a-In–Ga–Zn–O with cation ratio In:Ga:Zn = 3:1:2, O atom (bonded to 4 In at 2.07 to 2.42 Å), non-defective cell, melt-quench realization 4 | HSE06 on r2SCAN geometries (remark: such values missed their lab check; a learned potential made the glass) | quadrupole coupling C_Q of ¹⁷O: -3.43 MHz